At the RPBE//rev-vdW-DF2 level, the reaction Co(tmeda)Cl2(g) + 2/7 O2(g) → Co(s) + 6/7 tmeda(g) + 2/7 HCN(g) + 4/7 CO(g) + 2 HCl(g) (tmeda: tetramethylethylenediamine) (remark: this method missed its lab check, putting depositions too far uphill) shows an electronic energy change of the reaction, ΔE of 0.59 eV, a thermodynamic driving force as ΔG of reaction at 200 °C, each gas at 1 bar of -1.41 eV, a thermodynamic driving force as ΔG of reaction at 300 °C, each gas at 1 bar of -1.75 eV and a thermodynamic driving force as ΔG of reaction at 400 °C, each gas at 1 bar of -2.10 eV.